{"compound": "Hf₂PtNiSi₂", "space_group": "#160", "method": "HSE", "remark": "doubtful: it includes the strain energy of another functional's geometry", "ΔEf [eV atom⁻¹]": -1.02}
{"compound": "trigonal lithium niobate", "system": "Rh replacing Nb, 1 in 8", "method": "Hartree-Fock", "total spin moment ms of the cell [Bohr magnetons]": 2, "largest on-site spin moment [Bohr magnetons]": 0.664}
{"compound": "Co8MnAl3Ga4", "space_group": "Pm-3m", "method": "GGA-PBEsol", "bulk modulus B0 [GPa]": 201}
{"compound": "PdPtSi₂", "space_group": "#31", "method": "HISS", "average volume per atom [Å3/atom]": 14.6}